DFT-PBEsol predicts that trigonal K₁.₅Na₀.₅CrO₄ (uniaxially strained by +1% along [0001]) (remark: doubtful) has an average electron effective mass of 4.87 m0.
PBE+D3(BJ) gives cubic CeOTe (F4̄3m) (remark: doubtful) an average electron effective mass of 3.73 m0.
DFT-PBEsol predicts that rhombohedral Cd₃Mg₄S₄Se₃ (R3m) ((112̄0)-plane biaxial strain: +2.4%) (remark: doubtful: the differences between the cells may be largely numerical noise or rounding) has an average electron effective mass of 0.16 m0.
DFT-PBEsol predicts that monoclinic ordered Si₀.₅Ge₂.₅N₄ (Pm) ((001)-plane biaxial strain: +3%) has an average electron effective mass of 0.27 m0.